Calculated properties

TASK predicts that the Ga_As substitutional defect near the HfO2/GaAs(110) interface (7.3 Å deep in GaAs, measured from interface 1 (upper (110) face of GaAs against HfO2), 4 Ga neighbours) (remark: one site in one model; shallow levels aren't counted) has an energetically favoured charge state with E_F at the top of the GaAs valence band of 0.00 e and an equilibrium charge state with E_F at the conduction band edge of GaAs of -2 e. RPBE predicts that F diffusion along the Σ11 (113)[1-10] symmetric tilt grain boundary in bcc Mo (remark: the same calculation in r2SCAN missed its lab check) has an Arrhenius activation energy for diffusion along [1-10], including any point-defect formation term of 0.32 eV, an Arrhenius activation energy for diffusion along [33-2], including any point-defect formation term of 2.33 eV, an activation energy in the easiest direction minus the bulk value of -0.39 eV and a Q_gb,min − Q_bulk + E_seg of -2.86 eV. HSE06 gives interstitial H in amorphous In-Ga-Zn oxide (In:Ga:Zn = 3:2:1) (174-atom sample no. 8, Fermi level at the conduction band minimum, against ½H2) (remark: a learned potential made the glass; not checked against measurements; includes a lasting rearrangement of the glass) a ΔE_f of OH adjacent to two trapped electrons at its lowest-energy site (q = -1) of 0.04 eV. a mean-field microkinetic model on rev-vdW-DF2 (worse than guessing on published processes) predicts that thermal ALD of CuAl2 on Al/Cu-terminated θ-CuAl2(101) from Cu(dmap)2, then Al(CH3)2Cl, then H2 (doses: 10 Pa for 2 s then 100 Pa for 10 s then 100 Pa for 10 s, with 5 s purges, dmap: 1-dimethylamino-2-propoxide) (remark: this model missed its lab check; the precursor already loosens a ligand as it lands; the model has no sink for the precursor's carbon, so any that stays limits growth; saturation is unsure, as dense layers rebuild the surface; no growth of CuAl2; that may be false, as this functional puts deposition too far uphill; not yet steady) has a net growth per cycle (GPC) of Al at 200 °C of 0.00 atoms/nm² and a net growth per cycle (GPC) of Cu at 200 °C of 0.12 atoms/nm². harmonic transition-state theory on optB88-vdW//rev-vdW-DF2 gives surface reaction Al(CH3)I2* → AlI2* + CH3* over Al-terminated D0_23-ZrAl3(110) (remark: the same calculation in rev-vdW-DF2 missed its lab check on barriers) a log10 of the rate constant of the forward reaction in s⁻¹ at 200 °C of 11.8, a log10 of the rate constant of the forward reaction in s⁻¹ at 300 °C of 12.0, a log10 of the rate constant of the forward reaction in s⁻¹ at 400 °C of 12.1, a log10 of the reverse rate constant in s⁻¹ at 300 °C, per site at unit coverages of 11.1 and a log10 γ at 300 °C, γ = reaction probability per gas-surface collision of 0.0. r²SCAN+rVV10//rev-vdW-DF2 predicts that Ni(EtCp) adsorbed on Al-terminated NiAl(100) (remark: the same calculation in rev-vdW-DF2 missed its lab check) has a reaction energy of formation from solid nickel, gaseous CH4 and gaseous H2 of 5.25 eV. HSE06-D3(BJ)//r²SCAN+rVV10 gives the reaction O-H* + O-Zr(NMe2)3* → (O)2Zr(NMe2)2* + HNMe2 (later ligand exchange; following O-H* + Zr(NMe2)4 → O-Zr(NMe2)3* + HNMe2; the grafted Zr is bonded to one O and one OH of the surface) on (101) surface of α-cristobalite SiO2 with 4.9 Q³ silanols per nm² (simulation cell of area 1.63 nm²) (remark: not checked against measurements; the starting surface has a lower form) a reaction energy to the separated products of -0.26 eV, an E_rxn to the separated products, at the best site found of -0.37 eV, a surface reaction energy before desorption of the gaseous product of -1.09 eV and a desorption energy of the gas-phase product of 0.83 eV. PBEsol gives zinc at the coincidence-lattice interface of rhodium (111) with the nitrogen-terminated (111) face of TiN (1.00 nm² of interface per solute atom, surface cell ratio 16:13, relative rotation 13.9°, residual TiN strain -0.4% / -0.4%) (remark: the same calculation in r2SCAN missed its lab check; an idealized interface, with no sites tried inside the TiN) a solute-induced change in the work of separation per solute atom in the Rice-Wang model, solute on the TiN side after fracture (negative = embrittling) of -0.01 eV. r²SCAN+rVV10 predicts that the etch step (*Ge)2(*GeCl)SiCl + Cl2(g) → (*Ge)2SiCl2 + *GeCl2 (Cl2 breaking the Si-Ge dimer bond) on (2×1) Si0.5Ge0.5(100) with one chlorine atom chemisorbed on each atom of the surface dimers (Si site, starting coordination 1 Cl (2.04 Å) + 3 Ge (2.38, 2.39, 2.46 Å), rupture of the 2.46 Å bond, lateral cell area 1.22 nm²) (remark: one random arrangement of the alloy) has a final-state length of the newly formed Si–Cl bond of 2.08 Å and a final-state length of the newly formed Ge–Cl bond of 2.24 Å. DD-PBE0 on HSE06 geometries predicts that a H(i)-O(i) pair in cubic Y2O3 (charge 0, spin 1/2, about C1 symmetry, nucleus: Y with 6 O at 2.25 to 2.30 Å, 4.18 Å from the atom with the most spin) (remark: this charge is never the stable one; the isotropic part lacks core polarization) has an A_iso(⁸⁹Y) of -4.25 MHz and a ⁸⁹Y uniaxial hyperfine constant (A∥ − a_iso)/2 of -1.67 MHz. DD-RSH-CAM predicts that Nb(Pb) in rock-salt PbSe (remark: a charge may not be stable; a further charge may be stable; this method missed its lab check) has a highest stable defect charge state of 3 e. r²SCAN ΔSCF gives an O atom (bonded to 4 Al at 1.79 to 2.27 Å; 3.5 Å from the defect's centre; 3.5 Å into the amorphous Al2O3 from the electrode's outer plane) at N on O's site (1.0 Å outside the electrode's outer plane) in a stack of amorphous Al2O3 between Mo(110) electrodes with 6.2 more O per nm² (remark: atoms' shifts narrowly missed their lab check; one small model of the interface; the stack has a lower, rebuilt form; includes a wider rearrangement of the stack; atoms move off their sites) an O 1s core-level shift relative to the same atom in the defect-free structure of -0.26 eV.